ScSbO4 (P21/c) by M06-HF → median energy of optical excitations 18.62 eV
RuK2F2Cl4 (No. 12), Cs dopant on a K site (CsK), 1/8 substitution by HLE16 → net spin magnetic moment per cell 8.001 μB, largest atomic spin magnetic moment 1.735 μB
Cd2ZnTe3 (cadmium zinc telluride) (No. 1), neutral interstitial Cu (Cu(i)), 36-atom supercell by HSE06 → calculated largest Eg near the Fermi energy 1.469 eV, calculated E_gap (HOMO-LUMO) 0.000 eV
LaY3Ga4 intermetallic (No. 123), Pb dopant on a Ga site (PbGa), 1/16 substitution by HSE06 → DOS near EF (about ±0.4 eV) 0.385 states/eV per atom
CaLa2Pt2 intermetallic (No. 127), neutral Pt interstitial (Pt(i)), 30-atom simulation cell, with respect to the elemental phases by OFR2 (remark: doubtful: it includes the strain energy of another functional's geometry) → ΔEf -0.50 eV
KBaSb (potassium barium antimonide) (No. 216), (110)-oriented surface, 8.6 Å thick layer by r²SCAN → CBM depth below vacuum 2.14 eV
PtHf2Se3Te3, Br dopant on a Se site (BrSe) (site 2 of 3) in a sheet, 1/9 substitution by r²SCAN → a 3.840 angstrom, b 19.71 angstrom, separation of the outermost nuclei along the surface normal 3.804 angstrom, doped-site bond distance d_avg, averaged over the 3 nearest neighbours 3.063 angstrom, relative change in area per atom -1.004 %
Hf2GaN (P63/mmc), (10-10) surface, 8.3 Å film by PBEsol → vacuum work function 3.99 eV
HfTa2Nb5N8 (P1) by GAM → DOS near EF (about ±0.4 eV) 0.261 states/eV per atom
K2NiF4-type RuSr2O4, Sc dopant on a Sr site (ScSr), 1/10 substitution by r²SCAN → DOS near EF (about ±0.4 eV) 0.478 states/eV per atom
MoNi2Zn (P4/mmm) by PBEsol → DOS near EF (about ±0.2 eV) 0.725 states/eV per atom, average electron speed at the Fermi level 3.536 10⁵ m/s, Voigt–Reuss–Hill shear modulus 98.23 GPa, E_Hill 255.0 GPa, C11 365.1 GPa, C12 111.0 GPa
Rb (I4/mmm), (001) surface, 5.3 Å film by r²SCAN (remark: doubtful) → DOS near EF (about ±0.2 eV) 1.146 states/eV per atom